formula & symmetry & case & functional & remark & result \\
\hline
BiMgO$_3$ & R3 & (01$\bar{1}$2) surface & r2SCAN meta-GGA & may be polar & surface energy 0.65 J/m2 \\
ordered Sn$_{0.75}$Ge$_{0.25}$O & R3 & - & HSE06, on the structure from r2SCAN+rVV10 & - & electronic permittivity in HSE06 6.64 \\
MnCoGe$_2$ & P2$_1$ & - & r2SCAN meta-GGA & - & largest atomic moment 2.74 μB; magnetisation 0.00 T; size of the spin polarisation at Fermi level 0.00 %; lead of parallel spins over the best other order -17 meV per magnetic atom \\
MoBO3 & R-3c & - & HSE06 hybrid DFT & - & computed band gap 3.09 eV \\
Be3GeS5 & C2221 & - & DD-r2SCANH with spin-orbit coupling & - & excess of the least direct gap over the band gap by DD-r2SCANH 0.09 eV \\
Be2Si6H11 & P-1 & - & HSE06 hybrid DFT & - & computed band gap 3.08 eV \\
Sc$_4$Zr$_2$Si$_3$B$_3$Se$_3$ & P$\bar{6}$2m & (10$\bar{1}$0) surface & r2SCAN meta-GGA & - & surface energy 1.27 J/m2 \\
Sc3As2S & Immm & - & GGA-PBEsol & - & density 4.64 g/cm³; states at Fermi level 0.28 per eV per atom \\